First-principles data

InPd4Sn (Cmmm, No. 65) was studied in r²SCAN+rVV10, where its formation energy per atom equals -0.50 eV/atom. Within GGA-PBEsol, Al5InSb6 (Pm, No. 6) (+0.5% biaxial strain in the (001) plane) (remark: doubtful: the result may have an error that comes from the set-up or the analysis) is found to have an electron effective mass m* of 0.15 m0. Mg3Pb3SSe5 (P3m1, No. 156) was studied in M06-SX, where its calculated direct band gap equals 1.556 eV. Within PET-OMat-S (machine-learned potential), CuGa2Mg4Zn (R-3m, No. 166) (remark: without LO-TO splitting) is found to have a highest phonon wavenumber at q = 0 (without LO–TO splitting) of 226 1/cm.